- a-SiO2 with an areal fluorine density of 4.1×10¹⁴ cm⁻², ligand transfer F* + SiHCl(CH3)2 → H* + SiFCl(CH3)2, which hands H to a top Si atom (originally bonded to 3 O and 1 F), 1.45 nm² surface cell: ωB97M-V//r2SCAN+rVV10 with a CCSD(T) cluster correction (remark: not checked against measurements; one patch of a glass that a learned potential made; the surface is metastable, as it has a lower form) reactant adsorption energy before reaction (negative means binding) -0.49 eV, ΔE (separated reactants → separated products) 0.01 eV, reaction energy from the separated reactants to the adsorbed products, before desorption -0.42 eV, E_des(product) 0.42 eV
- dimer-reconstructed Si(100)-(2×1) surface with each dimer atom capped by one Br, etch step (*Si)2(*SiBr)SiBr + H(g) → (*Si)(*SiBr)SiHBr + *Si• (H• breaking the Si-Si back bond), 1.18 nm² surface cell: HSE06-D3(BJ)//r2SCAN+rVV10 (remark: not checked against measurements) reactant adsorption energy before reaction (negative means binding) -0.03 eV, E(product) − E(separated reactants) -0.74 eV
- (0001) face of beta-Si3N4 carrying 6.0 NH2 and 6.0 NH groups per square nanometer, etch step (*N)2(*NH)Si(OCH3) + HCl(g) → (*N)2SiCl(OCH3)···*NH2 (HCl adding across the Si-N back bond (to *NH)), 1.50 nm² surface cell: r2SCAN+rVV10 (remark: not checked against measurements; a proton is already shared or passed in the adsorbed state) E_ads of the reactant (negative if bound) -1.09 eV
- clean Ge(001)-2×1, reaction SnCl2(g) → SnCl2* (addition to dangling bonds; the Sn atom bridges the two sites) at the two atoms of one dimer (bare Ge and bare Ge), 2.56 nm² cell: RPBE//r2SCAN+rVV10 (remark: not checked against measurements; one of the step's bonds has already formed) reactant adsorption energy (negative if bound) 0.02 eV